Simulation summary

According to r²SCAN+rVV10, a shorted capacitor of wurtzite AlN (0001) between Al(111) electrodes (8 cation planes thick, fcc Al strained to fit the film, abrupt single-domain model, polarized from bottom to top, with one N vacancy in the layer of cation plane 6 from the bottom, one per 58 Å², neutral cell, planes counted from the interface that the polarization points away from) (remark: not checked against measurements; an electrode reconstructed) has a layer-resolved defect-induced band shift vs. EF (cation layer 1) of -0.23 eV, a layer-resolved defect-induced band shift vs. EF (cation layer 2) of -0.46 eV, a layer-resolved defect-induced band shift vs. EF (cation layer 3) of -0.69 eV, a layer-resolved defect-induced band shift vs. EF (cation layer 4) of -0.93 eV, a layer-resolved defect-induced band shift vs. EF (cation layer 5) of -1.16 eV and a layer-resolved defect-induced band shift vs. EF (cation layer 6) of -1.29 eV.
According to r²SCAN+rVV10, a shorted capacitor of wurtzite Al0.67Sc0.33N (0001) between W(110) electrodes (8 cation planes thick, ordered alloy with zigzag chains of the rarer cation, bcc W strained to fit the film, abrupt single-domain model, polarized from bottom to top, with one N moved from the film's outermost layer into the electrode at the top interface, one per 83 Å², neutral cell, planes counted from the interface that the polarization points away from) (remark: not checked against measurements) has a layer-resolved defect-induced band shift vs. EF (cation layer 1) of -0.01 eV, a layer-resolved defect-induced band shift vs. EF (cation layer 2) of -0.05 eV, a layer-resolved defect-induced band shift vs. EF (cation layer 3) of -0.10 eV, a layer-resolved defect-induced band shift vs. EF (cation layer 4) of -0.15 eV, a layer-resolved defect-induced band shift vs. EF (cation layer 5) of -0.21 eV and a layer-resolved defect-induced band shift vs. EF (cation layer 6) of -0.24 eV.
According to r²SCAN+rVV10, a shorted capacitor of polar (Pca21) ZrO2 (001) between O-ended IrO2(100) electrodes (8 cation planes thick, rutile IrO2 strained to fit the film, single domain, polarization counted from cubic fluorite, polarized from bottom to top, with one O moved from the film's outermost layer into the electrode at the top interface, one per 80 Å², neutral cell, planes counted from the interface that the polarization points away from) (remark: not checked against measurements; an electrode reconstructed; the film didn't stay uniform, so its phase and any polarization are only the starting ones) has a layer-resolved defect-induced band shift vs. EF (cation layer 1) of -0.10 eV, a layer-resolved defect-induced band shift vs. EF (cation layer 2) of -0.16 eV, a layer-resolved defect-induced band shift vs. EF (cation layer 3) of -0.19 eV, a layer-resolved defect-induced band shift vs. EF (cation layer 4) of -0.20 eV, a layer-resolved defect-induced band shift vs. EF (cation layer 5) of -0.21 eV and a layer-resolved defect-induced band shift vs. EF (cation layer 6) of -0.18 eV.
According to r²SCAN+rVV10, the short-circuited TiN(111)/Pca2_1-Hf₀.₅Zr₀.₅O₂(001)/TiN(111) heterostructure with each electrode terminated by its Ti plane (8 cation planes thick, ordered alloy, rock-salt TiN strained to fit the film, abrupt single-domain model, polarization counted from cubic fluorite, polarized from bottom to top, with one added O atom between cation planes 1 and 2 from the bottom, one per 79 Å², neutral cell, planes counted from the interface that the polarization points away from) (remark: not checked against measurements; the film became distorted at an interface) has a layer-resolved defect-induced band shift vs. EF (cation layer 1) of 0.18 eV, a layer-resolved defect-induced band shift vs. EF (cation layer 2) of 0.41 eV, a layer-resolved defect-induced band shift vs. EF (cation layer 3) of 0.43 eV, a layer-resolved defect-induced band shift vs. EF (cation layer 4) of 0.45 eV, a layer-resolved defect-induced band shift vs. EF (cation layer 5) of 0.34 eV and a layer-resolved defect-induced band shift vs. EF (cation layer 6) of 0.20 eV.